DFT results

r2SCAN ΔSCF on r2SCAN+rVV10 geometries run on bare Ru(0001), surface Ru atom (bonded to 9 Ru, and to N of the adsorbate; 0.1 Å above the adsorbate-free surface's top heavy atom) beside intact adsorbed Hf(NEtMe)4, coverage 0.63 per nm² (remark: its lab check passed, but had no case like this) finished: Fermi-referenced Ru 3d5/2 XPS binding energy calibrated to a single measured peak = 279.77 eV, Ru 3d5/2 chemical shift referenced to the substrate's own Ru 3d5/2 line = -0.23 eV, Ru 3d5/2 initial-state shift vs. the substrate line = -0.22 eV, ΔBE_final(Ru 3d5/2) vs. substrate peak = -0.01 eV
scalar-relativistic PBE0 run on an isolated pair of neutral Li and Se atoms, lowest electronic state found, relative to the separate atoms (remark: not checked against measurements) finished: energy relative to the separated atoms at R = 0.35 Å = 603.0 eV, energy relative to the separated atoms at R = 0.4 Å = 443.0 eV, energy relative to the separated atoms at R = 0.45 Å = 331.4 eV, energy relative to the separated atoms at R = 0.5 Å = 249.1 eV, energy relative to the separated atoms at R = 0.6 Å = 142.7 eV, energy relative to the separated atoms at R = 0.7 Å = 84.71 eV
r2SCAN+rVV10 run on Si(111), with one H on each top Si atom, etch step (*Si)SiF3 + HF(g) + H2O(g) → *SiH + H2O(g) + SiF4(g) (HF breaking the last Si-Si back bond, with H2O as the proton's relay), 1.15 nm² cell (remark: its k-points omit Γ, so the gap may be too wide) finished: E_LUMO − E_vac of the slab (after the step, any gaseous product desorbed) = -3.62 eV
HSE06 (relaxed in HSE06) run on O interstitial in amorphous In-Zn-O (In:Zn = 1:3), O_a–O_b peroxo species when q = 0, r(O_a–Zn) = 1.95 Å, r(O_a–In) = 2.21 Å, r(O_b–Zn) = 1.95, 2.06 Å (remark: a learned potential made the glass; not checked against measurements, and a related check on crystals missed; the RPA puts such levels lower in energy; one site in one model; includes a lasting rearrangement of the glass) finished: (0/−2) transition level below the conduction band = 0.34 eV
HSE06 ΔSCF run on HfO2 (monoclinic, (001) orientation) on SiO2 (amorphous), O atom (bonded to 2 Hf at 2.03 to 2.07 Å and 1 La at 2.27 Å; bonded to the added La; 2.0 Å into the monoclinic HfO2 from the interface) at an O vacancy with 2 La in place of 2 Hf beside it (charge -2; 1.0 Å into the monoclinic HfO2 from the interface) in a stack (remark: atoms' shifts narrowly missed their lab check; one small model of the interface; includes a wider rearrangement of the stack) finished: ΔBE (O 1s, same atom, with defect minus without) = -0.67 eV
DFT-r2SCAN run on non-crystalline InGaZnO4 formed by cooling at 270 kelvin per picosecond, O atom (bonded to 2 In and 1 Ga; 1.74 Å from the defect) at interstitial H (charge -1; as a hydroxyl; nearest metals In at 2.5 Å, In at 2.5 Å, In at 2.8 Å, Zn at 2.8 Å and In at 3.0 Å) (remark: not checked against measurements; a learned potential made the glass; metals trap two of the electrons, and in HSE06 such forms are almost never as stable as charge +1; without the cell's charged background, about 0.2 eV higher per unit of positive charge; with the core hole its sign may differ) finished: ΔE_B(O 1s, initial state) with respect to the pristine-film O average = -0.42 eV, O 1s binding energy shift in the initial-state approximation, relative to the same atom without the defect = -0.65 eV
DFT-r2SCAN run on B at the Σ5 (310)[001] symmetric tilt grain boundary in fcc Cu, most stable site, one solute atom per 0.81 nm² finished: r_min(B–Cu) measured from the solute = 2.10 Å, atoms-in-molecules (AIM) charge of the B solute atom = -0.36 e, site volume of the B solute from Voronoi tessellation = 8.4 Å³
binary-encounter-Bethe (BEB) theory on Hartree-Fock orbitals with an ωB97M-V threshold run on gaseous TeF3, name: tellurium trifluoride (remark: not checked against measurements) finished: total electron impact ionisation cross-section at 12 eV = 0.0784 Å², total electron impact ionisation cross-section at 15 eV = 0.300 Å², total electron impact ionisation cross-section at 20 eV = 1.05 Å², total electron impact ionisation cross-section at 30 eV = 3.05 Å², total electron impact ionisation cross-section at 50 eV = 5.17 Å², total electron impact ionisation cross-section at 70 eV = 6.03 Å²
r2SCAN+rVV10 run on GaMe3 adsorbed on amorphous SiO2 with 4.1 OH per nm², molecularly adsorbed at 0.69 per nm² (remark: one small patch, and a learned potential made the glass; the surface is metastable, as it has a lower form) finished: adsorbate net charge from Bader analysis = 0.02 e, vacuum-level change caused by the adsorbate = -0.18 eV
rev-vdW-DF2 run on single Y atom on freestanding 1H-TaS2 monolayer with one S vacancy in the top S layer, as adsorbed, bottom-side approach finished: Bader charge on the Y atom = 1.74 e, Hirshfeld atomic spin moment, Y = 0.00 Bohr magnetons, total spin moment of the cell = 0 Bohr magnetons, shortest Y–S interatomic distance = 2.46 Å, shortest Y–Ta interatomic distance = 3.46 Å
DFT-PBEsol run on TaSi2 (P6_222), randomly distributed substitutional Ta on Si sites, 12.2 defects per 100 lattice sites, i.e. 18% of the Si sublattice finished: typical d_NN(Ta–Ta) = 2.75 Å, typical d_NN(Ta→Si) = 2.62 Å, typical d_NN(Si–Si) = 2.59 Å
DFT-r2SCAN run on a-In–Ga–Zn–O with cation ratio In:Ga:Zn = 2:1:1, O atom (bonded to 1 In and 2 Ga; 3.19 Å from the defect) at interstitial H (charge -1; as H on metal; nearest metals Zn at 1.7 Å, Zn at 1.8 Å, In at 2.1 Å, In at 3.1 Å and In at 3.3 Å) (remark: not checked against measurements; a learned potential made the glass; usually not the lowest form at this charge; without the cell's charged background, about 0.2 eV higher per unit of positive charge; with the core hole its sign may differ) finished: ΔE_B(O 1s, initial state) with respect to the pristine-film O average = -0.06 eV, O 1s binding energy shift in the initial-state approximation, relative to the same atom without the defect = 0.10 eV
RPBE on r2SCAN geometries run on TiSi2 (Fddd), point defect Ag_Si (remark: not checked against measurements) finished: solution energy of Ag relative to bulk Ag and bulk Si = 2.24 eV
rev-vdW-DF2 run on SiH2Cl adsorbed on Si-terminated CoSi2(111) precovered with 4.0 (Cp) per nm², A = 1.49 nm² (remark: the surface itself rearranges) finished: q_ads (Bader) = -0.29 e, adsorption-induced work function change = 0.15 eV, largest harmonic frequency of the adsorbed species = 2258 cm^-1
ωB97M-V//ωB97X-D3(BJ) run on gas-phase reaction Ir(SiH3)(CO)4⁻ → Ir(CO)4 + SiH3⁻ (remark: not checked against measurements) finished: ΔE of dissociation at 0 K = 2.43 eV
RPBE//r2SCAN+rVV10 run on H-terminated Si(111), neutral Ge atom on Si's site, surface supercell of 1.15 nm² (remark: r2SCAN+rVV10 missed its lab check) finished: segregation energy from the eighth atomic layer to the top atomic layer (negative if favourable) = 0.11 eV, segregation energy from the eighth atomic layer to the second atomic layer (negative if favourable) = 0.00 eV, segregation energy from the eighth atomic layer to the third atomic layer (negative if favourable) = 0.00 eV, segregation energy from the eighth atomic layer to the fourth atomic layer (negative if favourable) = 0.00 eV